Simulation summary

formula	symmetry	functional	mean imaginary part of the interband dielectric function from 800 to 2500 nm
La2CuGa3	#69	r²SCAN	29
Co2PdSe6	C2/m	r²SCAN+rVV10	20
Pd4AgSb	#12	r²SCAN	39
Tl4Br3F2	#12	r²SCAN+rVV10	5.2
Ti3VCo2	#123	r²SCAN	32
Nb4ZnC2	Cmcm	r²SCAN	37
LiCu2Si	#225	r²SCAN	6.8
TiVGaN	#164	r²SCAN	34
Ca2CuRhN2	Pmmm	r²SCAN	7.8
Ta2V4Si3C3	C2/c	r²SCAN	42
Hg2SnS	#11	r²SCAN+rVV10	14
Rh5ZnAl4	#123	r²SCAN	23
Sc2Hf2Sn2C	#139	r²SCAN	18
Ca5Ir2Bi	#140	r²SCAN	19
HfPt5Si	#123	r²SCAN	15
LaPtGeSi2	I4mm	r²SCAN	27